Simulation summary

beta-Ga2O3 (space group C2/m), Na on Ga's site, charge -1, spin 1/2, on the Ga site with 6 O at a mean 2.00 Å, about C1 symmetry, nucleus: Ga with 4 O at 1.81 to 1.90 Å, 1.9 Å from the atom with the most spin
functional: r²SCAN on HSE06 geometries
remark: the isotropic part lacks core polarization; in a test radical the isotropic part was over 25% off the all-electron value
isotropic ⁶⁹Ga hyperfine coupling a: -81.6 MHz
axial ⁶⁹Ga hyperfine coupling b (A∥ = a + 2b): -1.91 MHz